Calculations on a 2D slab of 1T-VTe2 (3 layers) with PBE+D3(BJ) yield a mean nearest-neighbour distance of 2.676 Å, a thickness t measured between outermost atomic centres of 16.41 Å and an average layer spacing d_avg of 6.468 Å.
With PBE, we obtain for YLuSe2F2(11-20) (#166) (4.0 Å film) a surface energy of 0.37 J/m².
Calculations on a neutral Si-on-Sn antisite defect in GeSiCSn (#186) (32-atom cell, from the pure elements) with PBEsol yield a formation enthalpy of -0.08 eV.
With PBEsol, we obtain for wurtzite BP(10-10) (#186) (11.0 Å film) a surface energy of 1.66 J/m².
Calculations on Pb4S2TeSe (#42) with r2SCAN yield a density of 7.552 g/cm3, a mean nearest-neighbour distance of 2.935 Å, a unit cell dimension a of 8.733 Å, a lattice constant b of 12.32 Å, a lattice constant c of 8.988 Å and a mean separation ⟨d⟩ between tellurium and its 6 closest neighbors of 3.158 Å.
Calculations on a neutral O vacancy (site 1 of 4) in HfNbTi2O8 (Cmm2) (24-atom cell, from the pure elements) with MACE-MPA-0 (machine-learned potential) yield a formation enthalpy of 6.20 eV.
With PBEsol, we obtain for a thin (100)-oriented layer of Nb2C (about 11 Å thick, with Zr for the outermost Nb) a mean nearest-neighbour distance of 2.156 Å, a thickness t measured between outermost atomic centres of 9.793 Å and a first-neighbor distance from a substitutional site to the film's host atoms of 2.158 Å.
With AM05, we obtain for Fe6AlInC2 (Fm-3m) a calculated energy band gap of 0.00 eV.
Calculations on a neutral Nb vacancy in Hf3Nb2C5 (C2/m) (30-atom cell) with r2SCAN yield a density of states within about 0.4 eV of the Fermi energy of 0.266 states/eV per atom.
Calculations on phase V Na2SO4(001) (15.6 Å film) with PBE yield a surface energy of 0.29 J/m².
Calculations on neutral interstitial Zr in ZrPtSi (#62) (24-atom cell) with PBE yield a maximum host-atom displacement of 0.885 Å.
With r2SCAN, we obtain for ordered CoGe0.5Si0.5(100) (#4) (9.1 Å film) (remark: doubtful: it includes the strain energy of another functional's geometry) a surface energy of 1.62 J/m².
Calculations on ordered Sc0.5Ga0.5N(11-20) (#156) (10.1 Å film) with PBEsol yield a mean nearest-neighbour distance of 1.947 Å, an extent of the slab's atomic coordinates along the surface normal of 8.637 Å and a shortest interatomic distance d_min of 1.858 Å.
Calculations on PtPdSi2 (#26) with PET-OMAD-S (machine-learned potential) yield a volume of 14.7 Å³/atom.
Calculations on NiAl3(010) (#12) (6.9 Å film) with PBE yield a density of states within about 0.2 eV of the Fermi energy of 0.480 states/eV per atom.
Calculations on substitutional vanadium in Cr (#229) (12.5% V) with PBE (remark: doubtful) yield a density of states within about 0.4 eV of the Fermi energy of 0.659 states/eV per atom.